With r2SCAN, we obtain for an In atom (bonded to 4 O; to 5 O without the defect; 2.19 Å from the defect) at an O vacancy (charge 0; the missing O was bonded to 1 In, 1 Ga and 2 Zn; nearest metals Ga at 1.6 Å, Zn at 1.8 Å, In at 2.2 Å, Zn at 2.6 Å and Ga at 3.5 Å) in low-density amorphous InGaZnO4 (5.53 g/cm³) (remark: not checked against measurements; a learned potential made the glass; with the core hole its sign may differ) an initial-state ΔBE(In 1s) vs. the In mean in the defect-free film of 0.48 eV and an initial-state In 1s core-level binding energy shift relative to the same atom in the defect-free structure of 0.42 eV.